Computed values

crystal  symmetry  theory  result
AgAu3ZnGa  P2_1/m, monoclinic  r2SCAN  worst-axis ρ_0λ 13.4 ×10⁻¹⁶ Ω m²
RbBa(NH2)3  C2/c, monoclinic  r2SCAN  V_zz(Rb) 3.48 ×10²¹ V/m²; Rb-site field-gradient asymmetry parameter 0.56; magnitude of the Rb quadrupole coupling constant 11.2 MHz; Rb NQR frequency ν_NQR (highest line) 5.91 MHz; V_zz(Ba) 13.2 ×10²¹ V/m²; Ba-site field-gradient asymmetry parameter 0.86
Rb2Na2BaF7  C2/m, monoclinic  r2SCAN  ΔE_hull 51 meV per atom; atomization energy per atom 3.95 eV per atom; ρ 3.95 g/cm^3
BiInTe2  R3m, rhombohedral  r2SCAN+rVV10  stiffness matrix element C11 47.5 GPa; stiffness matrix element C12 19.9 GPa; stiffness matrix element C13 16.9 GPa; stiffness matrix element C33 42.0 GPa; stiffness matrix element C44 15.9 GPa; stiffness matrix element C14 -4.2 GPa
La3NiGeS7  P1  HSE06  calculated electronic band gap 2.2 eV
CrVO5  Pnma, orthorhombic  HSE06  maximum absolute site-projected moment within V spheres 0.68 Bohr magnetons; maximum absolute site-projected moment within O spheres 0.11 Bohr magnetons
LaFeGa3  Pm-3m, cubic  r2SCAN  calculated electronic band gap 0.0 eV
ZnRu2O6  P4_2/mnm, tetragonal  r2SCAN  in-plane (ab) electron effective mass 1.4 mₑ; electron effective mass along the c axis 2.5 mₑ